According to r²SCAN, half-Heusler lithium zinc phosphide has a strongest infrared line of 377 cm-1, a strongest infrared line's intensity of 812 km/mol, a total infrared intensity of 1311 km/mol and a highest polar longitudinal frequency of 427 cm-1.
At the r2SCAN+rVV10 and PBEsol+U level, Mg$_3$MnTe$_4$ (space group P$\bar{4}$m2) shows a strongest infrared line of 241 cm-1, a strongest infrared line's intensity of 1020 km/mol, a total infrared intensity of 1847 km/mol and a highest polar longitudinal frequency of 291 cm-1.
At the r²SCAN level, Y$_3$ScO$_6$ (space group Ia$\bar{3}$) shows a strongest infrared line of 352 cm-1, a strongest infrared line's intensity of 2611 km/mol, a total infrared intensity of 9020 km/mol and a highest polar longitudinal frequency of 634 cm-1.
At the r²SCAN level, HgZn$_3$S$_4$ (space group P$\bar{4}$3m) shows a strongest infrared line of 246 cm-1, a strongest infrared line's intensity of 2159 km/mol, a total infrared intensity of 2367 km/mol and a highest polar longitudinal frequency of 322 cm-1.
According to r2SCAN+U and HSE06, Nd$_2$Co(SO$_4$)$_2$(TeO$_3$)$_2$ (space group P$\bar{1}$) has a strongest infrared line of 1167 cm-1, a strongest infrared line's intensity of 2295 km/mol, a total infrared intensity of 14394 km/mol and a highest polar longitudinal frequency of 1228 cm-1.
At the r2SCAN+U and HSE06 level, Cr(BF4)2 (space group C2/c) shows a strongest infrared line of 871 cm-1, a strongest infrared line's intensity of 1514 km/mol, a total infrared intensity of 4646 km/mol and a highest polar longitudinal frequency of 1286 cm-1.
At the r²SCAN level, CuAu-ordered Ga2AsP (space group P-4m2) shows a strongest infrared line of 347 cm-1, a strongest infrared line's intensity of 525 km/mol, a total infrared intensity of 1040 km/mol and a highest polar longitudinal frequency of 371 cm-1.
According to r2SCAN+U and HSE06, Ca2MnTaO6 (space group P21/m) has a strongest infrared line of 579 cm-1, a strongest infrared line's intensity of 1123 km/mol, a total infrared intensity of 11753 km/mol and a highest polar longitudinal frequency of 781 cm-1.
At the r2SCAN+rVV10 and r2SCAN level, SnIr$_2$S$_5$ (space group P2/m) shows a strongest infrared line of 315 cm-1, a strongest infrared line's intensity of 210 km/mol, a total infrared intensity of 1239 km/mol and a highest polar longitudinal frequency of 425 cm-1.
According to r2SCAN+rVV10 and r2SCAN, AgInAl$_4$Te$_8$ (space group C2) has a strongest infrared line of 252 cm-1, a strongest infrared line's intensity of 759 km/mol, a total infrared intensity of 3431 km/mol and a highest polar longitudinal frequency of 354 cm-1.
In the lab, ZnSe (cubic, F-43m) shows a zone-centre LO phonon of 7.6 THz. At the r²SCAN level, ZnSe (zinc selenide) (space group R3m) shows a strongest infrared line of 205 cm-1, a strongest infrared line's intensity of 162 km/mol, a total infrared intensity of 339 km/mol and a highest polar longitudinal frequency of 249 cm-1.
According to r2SCAN+U and HSE06, CaFe2O4 (space group Pnma) has a strongest infrared line of 293 cm-1, a strongest infrared line's intensity of 1907 km/mol, a total infrared intensity of 6497 km/mol and a highest polar longitudinal frequency of 663 cm-1.
At the r2SCAN+rVV10 and r2SCAN level, Rb$_3$Sb$_2$Br$_9$ (space group P$\bar{3}$m1) shows a strongest infrared line of 135 cm-1, a strongest infrared line's intensity of 874 km/mol, a total infrared intensity of 2484 km/mol and a highest polar longitudinal frequency of 212 cm-1.
According to r2SCAN+rVV10 and r2SCAN, Ba$_4$TiSb$_4$ (space group P4$_2$/nmc) has a strongest infrared line of 95 cm-1, a strongest infrared line's intensity of 506 km/mol, a total infrared intensity of 1992 km/mol and a highest polar longitudinal frequency of 269 cm-1.
At the r²SCAN level, Au$_7$P$_{10}$I (space group P$\bar{3}$1m) shows a strongest infrared line of 501 cm-1, a strongest infrared line's intensity of 109 km/mol, a total infrared intensity of 353 km/mol and a highest polar longitudinal frequency of 502 cm-1.
According to r2SCAN and HSE06, Y$_3$BeCrS$_7$ (space group P6$_3$) has a strongest infrared line of 180 cm-1, a strongest infrared line's intensity of 1248 km/mol, a total infrared intensity of 6323 km/mol and a highest polar longitudinal frequency of 555 cm-1.
According to r²SCAN, Sr2ZnSnS5 (space group Cmc21) has a strongest infrared line of 155 cm-1, a strongest infrared line's intensity of 791 km/mol, a total infrared intensity of 3415 km/mol and a highest polar longitudinal frequency of 356 cm-1.
At the r²SCAN level, BaSn(AsO$_4$)$_2$ (space group P$\bar{3}$) shows a strongest infrared line of 830 cm-1, a strongest infrared line's intensity of 2781 km/mol, a total infrared intensity of 6819 km/mol and a highest polar longitudinal frequency of 925 cm-1.
According to r²SCAN, InPF6 (space group R-3m) has a strongest infrared line of 792 cm-1, a strongest infrared line's intensity of 1257 km/mol, a total infrared intensity of 2587 km/mol and a highest polar longitudinal frequency of 898 cm-1.
At the r2SCAN+rVV10 and r2SCAN level, Ag3Bi3TiSe8 (space group R-3m) shows a strongest infrared line of 54 cm-1, a strongest infrared line's intensity of 4527 km/mol, a total infrared intensity of 11014 km/mol and a highest polar longitudinal frequency of 213 cm-1.
At the r²SCAN level, RbSm$_3$F$_{10}$ (space group Fm$\bar{3}$m) shows a strongest infrared line of 250 cm-1, a strongest infrared line's intensity of 1400 km/mol, a total infrared intensity of 3813 km/mol and a highest polar longitudinal frequency of 529 cm-1.
According to r²SCAN, sillenite bismuth silicon oxide has a strongest infrared line of 321 cm-1, a strongest infrared line's intensity of 8779 km/mol, a total infrared intensity of 33972 km/mol and a highest polar longitudinal frequency of 881 cm-1.
At the r²SCAN level, SrAg$_2$P$_4$O$_{12}$ (space group P4/nbm) shows a strongest infrared line of 965 cm-1, a strongest infrared line's intensity of 4452 km/mol, a total infrared intensity of 12598 km/mol and a highest polar longitudinal frequency of 1331 cm-1.
According to r2SCAN+rVV10 and r2SCAN, HgGa$_2$Se$_2$ (space group R$\bar{3}$m) has a strongest infrared line of 213 cm-1, a strongest infrared line's intensity of 556 km/mol, a total infrared intensity of 608 km/mol and a highest polar longitudinal frequency of 246 cm-1.
According to r²SCAN, SrCa$_4$P$_8$ (space group C2/m) has a strongest infrared line of 441 cm-1, a strongest infrared line's intensity of 1232 km/mol, a total infrared intensity of 6846 km/mol and a highest polar longitudinal frequency of 493 cm-1.
At the r²SCAN level, Zn$_2$Ge$_2$As$_3$P (space group C2) shows a strongest infrared line of 328 cm-1, a strongest infrared line's intensity of 239 km/mol, a total infrared intensity of 1342 km/mol and a highest polar longitudinal frequency of 367 cm-1.
According to r2SCAN+U and HSE06, Ca$_2$TaMoO$_6$ (space group C2/m) has a strongest infrared line of 558 cm-1, a strongest infrared line's intensity of 2213 km/mol, a total infrared intensity of 11775 km/mol and a highest polar longitudinal frequency of 766 cm-1.
At the r2SCAN and HSE06 level, LiGdP$_4$O$_{12}$ (lithium gadolinium tetraphosphate) (space group C2/c) shows a strongest infrared line of 1032 cm-1, a strongest infrared line's intensity of 2820 km/mol, a total infrared intensity of 13557 km/mol and a highest polar longitudinal frequency of 1338 cm-1.
At the r2SCAN+U and HSE06 level, KCr$_3$O$_8$ (space group C2/m) shows a strongest infrared line of 824 cm-1, a strongest infrared line's intensity of 3563 km/mol, a total infrared intensity of 9704 km/mol and a highest polar longitudinal frequency of 1046 cm-1.
At the r²SCAN level, cubic cesium perchlorate (space group F$\bar{4}$3m) shows a strongest infrared line of 1101 cm-1, a strongest infrared line's intensity of 1759 km/mol, a total infrared intensity of 2005 km/mol and a highest polar longitudinal frequency of 1152 cm-1.
According to r²SCAN, Ca2ZnWN4 (space group Pmn21) has a strongest infrared line of 643 cm-1, a strongest infrared line's intensity of 2164 km/mol, a total infrared intensity of 7908 km/mol and a highest polar longitudinal frequency of 925 cm-1.
According to r²SCAN, Na2Pd(SeO4)2 (space group P-1) has a strongest infrared line of 738 cm-1, a strongest infrared line's intensity of 1089 km/mol, a total infrared intensity of 4470 km/mol and a highest polar longitudinal frequency of 969 cm-1.